Q: What does GGA-PBEsol give for Mn2W in I4/mmm, #139 (remark: doubtful: it relaxed to a cell whose proportions differ from the given one's by over 8%)?
A: The net spin moment is 0.8 μ_B/atom.

Q: What does r2SCAN+SOC give for Fe4Al3 in I4/mmm, #139 (+4.5% [001] uniaxial strain)?
A: The net spin moment is 1.3 μ_B/atom.

Task: estimate the r²SCAN result for Ni8Sn in I4/mmm, #139.
Answer: net spin moment 0.5 μ_B/atom

Task: estimate the GGA-PBEsol result for Fe5Al4Si in P4/mmm, #123.
Answer: net spin moment 0.2 μ_B/atom

Task: estimate the vdW-DF2 result for CoMn8 in I4/mmm (on the lattice of CoNi8).
Answer: net spin moment 0.4 μ_B/atom

Q: What does GGA-PBEsol give for Zr4VCr3Ge4 in C2/m (remark: doubtful)?
A: The net spin moment is 0.0 μ_B/atom.

Q: What does DFT-LDA give for CrAgTe4 in P2/m, #10 (remark: not the ground state)?
A: The net spin moment is 0.4 μ_B/atom.

Q: What does HSE give for TaRhCo4 in F-43m?
A: The net spin moment is 1.3 μ_B/atom.

Q: What does GGA-PBEsol give for BaMnO2 in Cmcm, #63?
A: The net spin moment is 0.9 μ_B/atom.

Task: estimate the HSE03 result for CuNiO2 in C2/m (remark: doubtful: it relaxed to a cell whose proportions differ from the given one's by over 8%).
Answer: net spin moment 0.2 μ_B/atom

Q: What does HISS give for MnGe in P6/mmm (on the lattice of MnSn)?
A: The net spin moment is 2.1 μ_B/atom.
Experimentally, unstrained MnGe (B20, P213) has a saturation moment per atom of 0.95 μB (in a saturating field, 5 K, approximate; field-induced technical saturation above about 13 T, helimagnet, magnetization curves).

Q: What does rev-vdW-DF2+U give for ErFe2Si2 in I4/mmm?
A: The net spin moment is 0.7 μ_B/atom.